First-principles data

Task: estimate the DD-PBE0 on HSE06 geometries result for a substitutional boron impurity at the carbon site adjacent to a substitutional boron impurity at the carbon site (BC–BC) in 3C-carborundum (3C polytype, charge -1, spin 1/2, about C2v symmetry, nucleus: Si with 2 C at 1.88 Å and 2 B at 1.96 to 1.97 Å, 1.96 Å from the atom with the most spin) (remark: the isotropic part lacks core polarization).
Answer: ²⁹Si isotropic hyperfine coupling constant 22.6 MHz and ²⁹Si anisotropic hyperfine parameter b (with A∥ = a + 2b) -25.1 MHz

Task: estimate the DFT-HSE06 result for a sodium interstitial adjacent to zinc on a lattice site (Na$_{i}$–Zn$_{Si}$) in diamond cubic elemental silicon (charge 0, spin 1/2, about Cs symmetry, nucleus: Si with 3 Si at 2.33 to 2.40 Å, 1 Zn at 2.45 Å and 1 Na at 2.73 Å, 4.02 Å from the atom with the most spin, mean of 2 alike) (remark: probably depends on the cell's size; rough, as it's sensitive to the k-mesh; the isotropic part lacks core polarization).
Answer: ²⁹Si isotropic hyperfine coupling constant -6.52 MHz and ²⁹Si anisotropic hyperfine parameter b (with A∥ = a + 2b) -4.08 MHz